DFT results

Compound; Case; Method; Remark; C_Q (e²qQ/h) of ¹⁷O [MHz]
low-density a-InGaZnO4 (ρ = 4.75 g/cm³); "O atom (bonded to 1 In and 2 Ga; 2.78 Å from the defect) at an O vacancy holding one H (charge +1; as H on metal; the missing O was bonded to 2 Ga and 1 Zn; nearest metals Ga at 1.7 Å, Ga at 1.9 Å, Zn at 2.3 Å, Ga at 3.6 Å and In at 3.8 Å)"; HSE06 on r²SCAN geometries; "such values missed their lab check; a learned potential made the glass"; 5.86